crystal	space group	system	method	remark	result	measured
Mg3CdO4	Imm2	-	r2SCAN	-	density 4.252 g/cm³; mean distance to the nearest neighbour 2.044 Å; lattice constant a 3.562 Å; lattice constant b 8.711 Å; lattice constant c 6.276 Å; mean distance from the Cd site to its 5 nearest neighbours 2.214 Å	-
TiHfN₂O	I4mm	(110) plane strained biaxially by +1.6%	HSE12	-	computed smallest direct gap 2.783 eV	-
α-copper indium diselenide	-	-	HSE06	-	computed band gap 0.9 eV	band gap 1.02 eV (chalcopyrite, approximate)
Zn₂CuAg	Pmm2	-	PET-OMAD-S (machine-learned potential)	-	formation energy -0.1 eV/atom	-
MgCdSe2	R3m	-3.6% uniaxial strain along [0001]	HSE06	-	lattice constant a 4.324 Å; lattice constant c 20.15 Å; density 4.498 g/cm³; mean distance to the nearest neighbour 2.578 Å; shortest distance from Cd to its first shell of neighbours 2.638 Å; longest distance from Cd to its first shell of neighbours 2.638 Å	-
ordered Sc₀.₂₅In₀.₂₅Al₀.₅N	C2/m	-	PBEsol	-	elastic Debye temperature 780.0 K	-
MgCu2Ga	Fm-3m	-	r2SCAN	-	density 6.689 g/cm³; mean distance to the nearest neighbour 2.612 Å; lattice constant a 6.033 Å; mean distance from the Ga site to its 8 nearest neighbours 2.612 Å	-
lithium metasilicate	Cc	-	LDA	doubtful	hole mass (harmonic mean over directions) 6.987 m_e	-